cubic VGaF₃ [Pm-3m], -2% biaxial strain in the (001) plane / r2SCAN+rVV10 / magnetization M: 0.00 μB per atom
cubic NaAg₃TiTe₄ [P-43m] / DFT-HSE06 / computed VBM–CBM gap: 1.87 eV
tetragonal TiTa₄Fe₅ [P4/mmm], -1.2% biaxial strain in the (001) plane / mBEEF (remark: doubtful) / density of states N(E) averaged over approximately E_F ± 0.2 eV: 0.619 states/eV per atom / degree of spin polarisation around E_F: 57.81 % / maximum local spin moment: 1.445 μB
K2Ta4V2O13 [C2/m] / PBE+U / atomic volume: 14.5 A^3/atom